formula	symmetry	system	method	remark	result
Si_Hf–V_O pair at the 180° (100) DW in polar o-phase HfO2 (Pca2_1)	-	reversed tetragonal distortion with in-register polar layers, q = 0, complex at (0, 0, 0) and (0.25, -0.25, 0.25) of the nonpolar parent cell, 3-coordinated O site, 51 Å² of wall per defect, wall motion via oxygen crossing the cation plane	LDA on r2SCAN+rVV10 geometries	not checked against measurements; the defect partly reverses its neighbours; a well on the path isn't counted	overall DW propagation barrier across the defect site (easier direction) 0.851 eV; largest overall uphill energy for the domain wall to get past the defect, harder of the two directions 1.265 eV
β-Ga2O3	C2/m	Pb on Ga's site, charge 0, spin 1/2, on the Ga site with 6 O at a mean 2.00 Å, about Cs symmetry, nucleus: Ga with 6 O at 1.92 to 2.10 Å, 5.49 Å from the atom with the most spin, mean of 2 alike	DD-PBE0 on HSE06 geometries	this charge is never the stable one	⁶⁹Ga nuclear quadrupole coupling eQV_zz/h 13.0 MHz; Voronoi atomic spin population ρ 0.001 electrons
Al8SbAs7	F-43m	interstitial N, an ordered alloy	r2SCAN with HSE06 band edges	a lower state may be missing; a further charge may be stable	highest stable defect charge state 1 e; lowest thermodynamically stable charge state -3 e
heavily doped CdTe (F-43m) with 3.12% substitution of Te by I ([I] = 4.5×10²⁰ cm⁻³)	-	periodically arranged neutral impurities, cell dimensions from r2SCAN+rVV10 for the undoped crystal, no spin-orbit interaction	LAK on r2SCAN geometries	not checked against measurements	Fermi level position above the conduction band edge of the undoped host in the rigid-band approximation (RBA) at the same electron count 0.967 eV; electronic density of states at EF from the undoped band structure, rigidly filled with the same number of conduction electrons 2e+21 per eV per cm³
OH-terminated m-ZrO2(-111) (4.5 bridging OH nm⁻²)	-	surface Zr atom (bonded to 7 O, and to F of the adsorbate; 1.6 Å below the adsorbate-free surface's top heavy atom) beside intact adsorbed WF6, coverage 0.75 × 10¹⁴ cm⁻²	PBEsol ΔSCF on r2SCAN+rVV10 geometries	its lab check passed, but had no case like this; its calibration, in a metal, may not carry over; a bond of the surface opens; less sure for a transition metal in a compound	Zr 3d5/2 BE (vs. E_vac of the adsorbate-free surface, one-point calibration to experiment) 186.22 eV
an extra Ge atom in amorphous Ta2O5	-	charge +4, mean over cells	DFT-r2SCAN	a learned potential made the glass	Q_Bader(Ge) at the saddle point of the migration path 2.49 e; transition-state total magnetic moment for migration 0.0 μB; nearest-neighbour distance of Ge at the migration saddle point 1.74 angstrom; saddle-point strain energy of the amorphous network during migration 8.65 eV
reaction ZrCp2Cl2* + AlI2* → ZrCp2Cl* + AlClI2* on Al-terminated D023-ZrAl3(110)	-	-	rev-vdW-DF2	-	breaking Zr-Cl bond distance at the TS 3.14 angstrom; chlorine-aluminum distance in the activated complex (bond being formed) 2.62 angstrom; imaginary frequency of the transition state (magnitude, rigid slab) 74 1/cm; net Bader charge of the adsorbate at the transition state -1.26 e; ZPE correction to Ea,fwd 0.00 eV
Si_2O≡Si dangling bond near the Si(001)/HfSiO4 interface	-	0.7 Å into the Si from interface 1, the upper (001) face of Si against HfSiO4, total charge 0, reaction: Si• + H2O → Si-OH + H	RPBE	one path at one site in one model; the released atom ends up bonded, not free; not checked against measurements	final-state energy, EFS, with the bare neutral dangling bond and H2O in the gas phase as the energy zero 0.02 eV
alpha-quartz SiO2	P3_221	osmium substitutional on silicon, charge -1, spin 3/2, about C2 symmetry, nucleus: Si with 4 O at 1.60 to 1.63 Å, 3.01 Å from the atom with the most spin, mean of 2 alike	DD-PBE0 on HSE06 geometries	-	Voronoi atomic spin population ρ 0.003 electrons
MgO	Fm-3m	interstitial C, charge +4, no free-carrier scattering, 1e20 defects/cm³	HSE06 (partly with r2SCAN force constants) + T-matrix and Boltzmann transport	the same calculation in r2SCAN missed its lab check on dopants that give free carriers; the defect's scattering is probably a little low	avg. phonon-defect relaxation rate 1/τ_def (f = 2 THz) 12 ns⁻¹; avg. phonon-defect relaxation rate 1/τ_def (f = 3 THz) 54 ns⁻¹; avg. phonon-defect relaxation rate 1/τ_def (f = 4 THz) 270 ns⁻¹; avg. phonon-defect relaxation rate 1/τ_def (f = 6 THz) 240 ns⁻¹; avg. phonon-defect relaxation rate 1/τ_def (f = 8 THz) 320 ns⁻¹; avg. phonon-defect relaxation rate 1/τ_def (f = 12 THz) 370 ns⁻¹
amorphous gallium zinc oxide with an atomic Ga:Zn ratio of 5:1	-	O atom (bonded to 3 Ga and 1 Zn; to 3 Ga without the defect; 3.24 Å from the defect) at interstitial H (charge -1; as a hydroxyl; nearest metals Zn at 2.5 Å, Ga at 2.5 Å, Ga at 2.6 Å, Ga at 2.6 Å and Ga at 2.8 Å)	HSE06 on r2SCAN geometries	such values missed their lab check; a learned potential made the glass; metals trap two of the electrons	¹⁷O C_Q 3.80 MHz
HfZrO4	Pc	interstitial H next to interstitial H, polar orthorhombic phase, Hf and Zr in alternate (001) planes, charge -2, C1 symmetry, local vibrational mode: the highest of 6	DFT-r2SCAN	-	vibrational frequency in the harmonic approximation 1673 1/cm; vibrational wavenumber in the harmonic approximation using a cell with 96 sites and a single k point 1672 1/cm; wavenumber ν̃ in the harmonic approximation for ²H on both H sites of the defect 1195 1/cm